Within GFN1-xTB (tight binding), skippenite (Bi2Se2Te) in R-3m (+0.75% biaxial strain in the (0001) plane) is found to have an energy relative to the unstrained cell of 0.603 meV/atom and a mean in-plane stress, positive in tension of 0.468 GPa. Lu2CrO6 in I-42m (+1.5% shear strain between [110] and [001]) was studied in PBEsol, where its energy relative to the unstrained cell equals 0.225 meV/atom and its shear stress equals 0.377 GPa. Within PBEsol, ScAl3N4 in P3m1 (+1% biaxial strain in the (0001) plane) is found to have an energy relative to the unstrained cell of 2.256 meV/atom and a mean in-plane stress, positive in tension of 3.237 GPa. Within r2SCAN, CsNaPdH2 in I4mm (+1.5% biaxial strain in the (001) plane) is found to have an energy relative to the unstrained cell of 1.171 meV/atom and a mean in-plane stress, positive in tension of 0.544 GPa. Be3Zn2SeTe4 in R3m (-2.25% uniaxial strain along [11-20], other dimensions held) was studied in r2SCAN, where its energy relative to the unstrained cell equals 4.270 meV/atom and its uniaxial stress, positive in tension equals -2.614 GPa. Within LDA, CsKRb2Mg4P4 in I4mm (-1% biaxial strain in the (100) plane) is found to have an energy relative to the unstrained cell of 1.180 meV/atom and a mean in-plane stress, positive in tension of -0.782 GPa. Within r2SCAN, InAlSb2 in P3m1 (+4.5% biaxial strain in the (11-20) plane) is found to have an energy relative to the unstrained cell of 39.31 meV/atom and a mean in-plane stress, positive in tension of 4.055 GPa. GaAl6BN8 in P-4m2 (+2% biaxial strain in the (001) plane) was studied in r2SCAN, where its energy relative to the unstrained cell equals 7.575 meV/atom and its mean in-plane stress, positive in tension equals 6.151 GPa. CaPb2SnTe4 in P4/mmm (-2.4% biaxial strain in the (001) plane) was studied in TPSS, where its energy relative to the unstrained cell equals 16.12 meV/atom and its mean in-plane stress, positive in tension equals -3.246 GPa. BaLaNO in R3m (+1.5% biaxial strain in the (10-10) plane, other dimensions held) was studied in TM, where its energy relative to the unstrained cell equals 5.151 meV/atom and its mean in-plane stress, positive in tension equals 2.921 GPa. Within PBEsol, Mg2Cd3SSe4 in R3m (+1.5% biaxial strain in the (0001) plane, other dimensions held) is found to have an energy relative to the unstrained cell of 4.305 meV/atom and a mean in-plane stress, positive in tension of 1.678 GPa. Within LDA, rhombohedral germanium telluride (-1.6% biaxial strain in the (10-10) plane) is found to have an energy relative to the unstrained cell of 3.969 meV/atom and a mean in-plane stress, positive in tension of -1.528 GPa. Ru3Zn in P-6m2 (+2% biaxial strain in the (10-10) plane, other dimensions held) was studied in PET-OMat-S (machine-learned potential), where its energy relative to the unstrained cell equals 16.32 meV/atom and its mean in-plane stress, positive in tension equals 9.054 GPa. InGa4P3As2 in R3m (+1.5% uniaxial strain along [11-20], other dimensions held) was studied in SevenNet-0+D3(BJ) (machine-learned potential), where its energy relative to the unstrained cell equals 1.614 meV/atom and its uniaxial stress, positive in tension equals 1.554 GPa. Ti3Au in P4/mmm (+1% biaxial strain in the (001) plane) was studied in PET-OMAD-S (machine-learned potential), where its energy relative to the unstrained cell equals 0.351 meV/atom and its mean in-plane stress, positive in tension equals 0.296 GPa. tetragonal BaPbO3 in I4/mcm (+1% biaxial strain in the (100) plane) was studied in optPBE-vdW, where its energy relative to the unstrained cell equals 1.505 meV/atom and its mean in-plane stress, positive in tension equals 1.636 GPa. CsClF6 in R-3 (-1.6% biaxial strain in the (0001) plane) was studied in SevenNet-l3i5 (machine-learned potential), where its energy relative to the unstrained cell equals 0.518 meV/atom and its mean in-plane stress, positive in tension equals -0.283 GPa. chalcopyrite copper aluminum ditelluride (+3% biaxial strain in the (100) plane) was studied in r2SCAN+D3(BJ)-ATM, where its energy relative to the unstrained cell equals 10.83 meV/atom and its mean in-plane stress, positive in tension equals 2.079 GPa. LiVF6 in C2/m (+2.4% uniaxial strain along [001]) was studied in PBEsol, where its energy relative to the unstrained cell equals 0.481 meV/atom. MgCd2O3 in P-3m1 (+1.5% biaxial strain in the (0001) plane, other dimensions held) was studied in N12, where its energy relative to the unstrained cell equals 4.588 meV/atom and its mean in-plane stress, positive in tension equals 4.504 GPa. Within PET-OMat-S (machine-learned potential), Mg2CdSe2Te in Cmc21 (-3% uniaxial strain along [100]) is found to have an energy relative to the unstrained cell of 3.698 meV/atom and a uniaxial stress, positive in tension of -1.309 GPa. Within r2SCAN, tetragonal silver indium sulfide (+2% uniaxial strain along [100], other dimensions held) is found to have an energy relative to the unstrained cell of 2.137 meV/atom and a uniaxial stress, positive in tension of 1.378 GPa. Si5C3Ge2 in I-4m2 (+1.6% biaxial strain in the (001) plane, other dimensions held) was studied in HSE06 (remark: doubtful), where its energy relative to the unstrained cell equals 6.062 meV/atom. Within CHGNet 0.3.0 (machine-learned potential), Pb2MgSnTe4 in R3m (+2% biaxial strain in the (11-20) plane) is found to have an energy relative to the unstrained cell of -0.897 meV/atom and a mean in-plane stress, positive in tension of 0.051 GPa.